{"compound": "orthorhombic LaTh2NiSi", "space_group": "Amm2, no. 38", "method": "r2SCAN", "magnetization M [Bohr magnetons per atom]": 0.00}